KLiI2 (Cmcm) | hybrid DFT (HSE06) | calculated least direct gap: 4.89 eV | calculated band gap with spin-orbit coupling: 4.63 eV | calculated least direct gap with spin-orbit coupling: 4.63 eV
CsFeCl3·2H2O (Pcca, #54) | r2SCAN+U | field gradient Vzz (O): -13.8 ×10²¹ V/m² | field gradient's asymmetry (O): 0.72 | quadrupole coupling size (O): 8.56 MHz | highest NQR line (O): 2.37 MHz